First-principles data

Compound, Space group, Case, Theory, Remark, Electron band mass [m_e]
ScAlB₂N₄, No. 6, -, DFT-PBE, doubtful, 1.78
ordered Ga₀.₅Al₀.₅N, No. 6, -, DFT-PBEsol, -, 0.25
ordered Mg₀.₅Zn₀.₅Se, No. 8, -, DFT-PBEsol, -, 0.14
Mg₂Cd₂SSeTe₂, No. 25, +1% biaxial strain in the (001) plane, DFT-r2SCAN, -, 0.18